First-principles data

Compound & Functional & Remark & Valence offset (film less substrate) [eV] & Conduction offset (film less substrate) [eV] \\
\hline
tetragonal CuGaSe$_{2}$(101) on a tetragonal CuInS$_{2}$(101) substrate, coincidence cell 2 & r2SCAN+rVV10 with dielectric-dependent hybrid r2SCAN band edges & not checked against measurements & 0.19 & 0.35 \\
cubic Si(110) on an orthorhombic Sc$_{2}$Se$_{3}$(001) substrate & r2SCAN+rVV10 with HSE06 band edges & - & 0.71 & 0.58 \\
trigonal La$_{2}$O$_{3}$(0001) on an InSe(0001) (P6$_{3}$/mmc) substrate & r2SCAN+rVV10 with HSE06 band edges & - & -0.32 & 3.84 \\
trigonal Ge$_{2}$Sb$_{2}$Te$_{5}$(0001) on an orthorhombic GeSe(001) substrate & r2SCAN+rVV10 with HSE06 band edges & - & 0.02 & -0.98 \\
rhombohedral InSe(0001) on an orthorhombic SrV$_{2}$O$_{6}$(001) substrate & r2SCAN+rVV10 with HSE06 band edges & - & 2.58 & -0.50 \\
cubic ScPdSb(110) on an orthorhombic Zn$_{2}$SnO$_{4}$(100) [spinel (110)] substrate & r2SCAN+rVV10 with HSE06 band edges & - & 2.69 & 0.27 \\
orthorhombic PbZrO$_{3}$(011) on an orthorhombic BeSiN$_{2}$(100) substrate & r2SCAN+rVV10 with HSE06 band edges & - & 0.09 & -2.88 \\
tetragonal InGaAs$_{2}$(100) [zincblende (110)] on a chalcopyrite CuAlTe$_{2}$(110) substrate & r2SCAN+rVV10 with dielectric-dependent hybrid r2SCAN band edges & not checked against measurements & 0.06 & -1.58 \\
hexagonal BN(0001) on a cubic BaZrO$_{3}$(100) substrate & r2SCAN+rVV10 with HSE06 band edges & - & -0.51 & 0.33 \\
rhombohedral InSe(0001) on a trigonal MgO$_{2}$H$_{2}$(0001) substrate & r2SCAN+rVV10 with HSE06 band edges & - & 0.01 & -5.41 \\
I-42d MgGeAs2(001) on I4/mmm Ba4Sb2O(001) & r2SCAN+rVV10 with HSE06 band edges & - & -0.42 & 0.14 \\
cubic Xe(110) on an orthorhombic SiSe$_{2}$(010) substrate & r2SCAN+rVV10 with HSE06 band edges & - & -1.84 & 2.47 \\